When a rearranged form of bare monoclinic HfO2(001), after replacing 11.4 O per nm² by S (lateral cell area of 1.05 nm²) is calculated with r2SCAN+rVV10 (remark: a rebuilt layer, which a real surface needn't reach; from a provisional projection), the initial mean ICOHP of intact Hf–O backbonds, surface Hf later bonded to 1 added S is -4.46 eV and the ⟨ICOHP⟩ of intact Hf–O backbonds, after modification, surface Hf with 1 added S is -4.57 eV. When the gas-phase dissociation Cu(OH)(dmap) → Cu(dmap) + OH (dmap: 1-dimethylamino-2-propoxo) is calculated with B2GP-PLYP-D3(BJ)//ωB97X-D3(BJ) (remark: not checked against measurements), the 0 K bond dissociation energy is 2.74 eV. We ran r2SCAN on an H atom (of a hydroxyl; nearest O at 0.981 and 1.88 Å; its O has In at 2.16 Å (which has 6 O), In at 2.17 Å (6 O), Zn at 2.25 Å (5 O)) at interstitial H (charge -1; as a hydroxyl; nearest metals Zn at 2.2 Å, In at 2.5 Å, In at 2.7 Å, Ga at 3.3 Å and Ga at 3.3 Å) in amorphous In-Ga-Zn oxide (In:Ga:Zn = 3:1:2) (remark: such values missed their lab check, which had only other elements; a learned potential made the glass; the structure isn't a minimum in HSE06; it may ionize in a larger cell; metals trap two of the electrons, and in HSE06 such forms are almost never as stable as charge +1; includes a lasting rearrangement of the glass) and found that its C_Q(²H) is 0.246 MHz and its electric field gradient asymmetry parameter is 0.09. We ran rev-vdW-DF2//r2SCAN+rVV10 on the removal of one surface atom as GeO(g) on Si0.5Ge0.5(100)-(2×1) precovered with 1 ML Cl (one per dimer atom), after adsorptive uptake of 0.8 O/nm² (lateral cell area of 1.23 nm²) (remark: not checked against measurements; a rebuilt layer, which a real surface needn't reach; an upper bound; one random arrangement of the alloy) and found that its energy required for removal at the least strongly held site found, any ligands being taken from the surface is 4.60 eV. When the etch step (*Si)2(*SiH)SiH + NF2(g) → (*Si)2(*SiH)Si• + NHF2(g) (NF2• taking H) on Si(100)-(2×1), with one H on each dimer atom (1.18 nm² cell) is calculated with r2SCAN+rVV10 (remark: this method missed its lab check on barriers; semilocal DFT tends to lower or remove radicals' barriers), the intrinsic activation barrier (referenced to the adsorbed reactants) is 0.42 eV, the relative TS energy (separated reactants = 0) is 0.27 eV, the reverse activation energy relative to the adsorbed products is 0.27 eV and the overall barrier height (greatest energy of any state above any preceding one, desorption steps included) is 0.42 eV. When the gas-phase protolysis Ir(MeCp)(cod) + HI → Ir(cod)I + MeCpH (MeCpH: 1-methylcyclopentadiene, cod: 1,5-cyclooctadiene) is calculated with ωB97X-D3(BJ), the newly formed Ir–I bond distance in product 1 is 2.57 angstrom, the Ir–I Mayer bond order in the first product (new bond) is 0.88, the Hirshfeld stockholder charge on the first product's iridium atom is 0.19 e, the interatomic distance R(H-C) of the newly created bond in the second product is 1.11 angstrom and the Mayer's bond order for the new hydrogen-carbon bond in the second-listed product is 0.92. When the gas-phase reaction AsH2(OiPr) → AsH2(OH) + propene is calculated with transition-state theory on PBE0-D3(BJ) (remark: not checked against measurements), the log10 of the high-pressure-limit rate constant in s⁻¹ at 200 °C is -13.0, the log10 of the high-pressure-limit rate constant in s⁻¹ at 300 °C is -8.3 and the log10 of the high-pressure-limit rate constant in s⁻¹ at 400 °C is -5.0. When the Ru_Si substitutional defect at the (011) twin boundary in C54-type TiSi2 (1.13 nm² of boundary area per solute atom, cell axes in order of increasing length a, b, c) is calculated with PBEsol (remark: not checked against measurements), the impurity segregation energy at the most favourable site with respect to a substitutional lattice site in bulk TiSi2 (negative = exothermic) is -0.58 eV.